DFT results

| Crystal | Space group | Case | Theory | Remark | Result |
|---|---|---|---|---|---|
| (131)-oriented W₅B₂ surface | #65 | - | r2SCAN | - | surface energy σ 3.33 J m-2 |
| Na₄Li₂SnO₅ | #107 | - | r²SCAN+rVV10 | - | net magnetic moment μ 0.00 μB/atom |
| Cd₂Br₃ | #164 | - | a fit to the RPA's screening (on r²SCAN's bands) | - | screening wavenumber 1.20 Å⁻¹ |
| GdCo₂Ge₂ | #139 | - | r2SCAN | - | maximum magnetic moment on an individual atom 7.13 μ_B; μ_0M_s 0.00 T; magnitude of the spin polarisation P at the Fermi energy 0.0 %; energy by which FM order is favored over the best competing order -26 meV per magnetic atom |
| RuRh₂Ge₂ | #164 | - | r2SCAN | - | net magnetic moment μ 0.00 μB/atom |
| (0001)-oriented BaPt₃ surface | #166 | - | r2SCAN | - | surface energy σ 0.92 J m-2 |
| LaNiSbO6 | P312 | - | r²SCAN+rVV10 | - | mass density 5.97 g cm⁻³; energy above the convex hull of competing phases -8 meV atom⁻¹; energy of cohesion 5.31 eV per atom |
| ScRu₂Sb | #225 | - | r²SCAN+rVV10 | - | net magnetic moment μ 0.00 μB/atom |
| (001)-oriented LaZrSn surface | #139 | - | PET-MAD, on structures that it relaxed and DFT didn't | on (001), nearest to La | NH₃ dissociation final-state energy EFS (adjacent fragments, ML potential energies and geometries) -0.52 eV |
| Th3N2S2F2 | I-4m2 | (100) surface | HSE06, with the vacuum from r²SCAN+rVV10 | - | HSE06 ionization potential 5.04 eV; EA (HSE06) 2.80 eV |
| La₂O₂Se | #164 | - | r2SCAN | - | mass density 6.21 g cm⁻³; energy above the convex hull of competing phases -117 meV atom⁻¹; energy of cohesion 6.61 eV per atom |
| Al-doped 4H-SiC (10^18.7 cm⁻³) grown at 1700 °C with an anion share of 1 | - | - | HSE06 defect energies in mass action | in holes, at the solubility limit | common logarithm of the doping limit per cubic centimetre 18.47 |
| Cl–Si–O–Si(NH)(NH)–Br dimer structure under +2% strain | - | - | PBE | - | combined strain and steric hindrance energy 1.73 eV per dimer; IE 5.21 eV |
| NaYCdF₆ | #143 | - | r²SCAN+rVV10 | - | net magnetic moment μ 0.00 μB/atom |
| 0.5 µm of In4AsP3, doped to 5e16 cm⁻³ | - | - | PBE phonon scattering with HSE06-matched bands in an energy-diffusion equation | - | electron vd at breakdown 0.499 10⁷ cm/s |
| crystal of InP grown at anion share 0.7 and a temperature of 600 °C, with magnesium doping of 10^16.7 per cm³ | - | - | VASP (PBEsol with hybrid band edges) | - | common logarithm of the number of holes per cubic centimeter 16.63; log10 of the compensating charge density in cm⁻³ 15.65; log₁₀ solid solubility (cm⁻³) 17.33; chemical-potential supersaturation -0.132 eV |
| Pr4Zn2P2O5 | P63mc | - | HSE06 | 4f levels left out | calculated energy gap 1.88 eV |
| (101)-oriented PdSiI₄ surface | #82 | - | HSE06, with the vacuum from r²SCAN+rVV10 | - | HSE06 ionization potential 5.22 eV; EA (HSE06) 3.46 eV |
| Ca₄Y₂Se₇ | #2 | ion: Ca, by: vacancy | the learned potential PET-MAD (on structures that it relaxed and DFT didn't) | - | activation energy for Ca vacancy hopping (machine-learned force field) 1.29 eV; Ca vacancy migration barrier for 3D diffusion (machine-learning potential) 1.61 eV |
| NV⁻ in diamond with side Si+Si at (+1, +0.5, 0)% strain | - | - | Our DFT code (PBE, 216 sites) | - | D value 2426 MHz; transverse ZFS E 310 MHz; b(¹³C) at C1 22.5 MHz |
| ThBi | Pm-3m | - | r2SCAN | - | V/N 30.9 Å3/atom |
| Rb₂NaNO₄ | #11 | - | HSE06 | - | calculated minimum direct energy gap 5.82 eV |
| Ag₂CdCl₄ | #74 | - | r²SCAN+rVV10 | - | calculated minimum direct energy gap 1.89 eV |
| Ac₂AsBr₂ | #164 | - | vdW-DF3-opt2 | - | net magnetic moment μ 0.00 μB/atom |